We ran r2SCAN meta-GGA on LaPd₂P₂ in #69 and found that its mean atomic volume is 17.6 A^3/atom.
When the (11-20) surface of GeSb2Se4 in R-3m (5.7 Å film) is calculated with r2SCAN meta-GGA (remark: doubtful: the cell's symmetry or starting geometry may have kept it from a lower structure), the WF is 5.26 eV.
We ran DFT (PBE) on PdNiBiSb in #156 and found that its a is 4.133 angstrom, its c-axis length is 5.537 angstrom, its calculated density is 10.05 g/cc, its mean nearest-neighbour (NN) spacing is 2.685 angstrom and its shortest interatomic distance d_min is 2.670 angstrom.
We ran DFT-LDA on a sheet of TiSnSe₄ in #10 (2 layers) and found that its cleavage energy is 0.24 J/m2.
When the (0 0 1) facet of cadmium(II) oxide (CdO) in #225 (4.7 Å film) is calculated with DFT-LDA (remark: doubtful), the WF is 5.26 eV.
When neutral antisite Al on the Ga sublattice (site 4 of 4) in Ga₂Al₂P₃As in #6 (32-atom cell, from the pure elements) is calculated with DFT (PBEsol), the formation energy E_f is -0.27 eV.
We ran DFT (PBEsol) on a Cd dopant on an In site in indium(I) bromide (InBr) in #63 (1 in 12) (remark: doubtful) and found that its substitutional energy is 0.70 eV.
When PtPdGeSi in #31 is calculated with DFT (PBEsol), the near-Fermi-level density of states (DOS, window half-width ≈ 0.2 eV) is 0.270 states/eV per atom.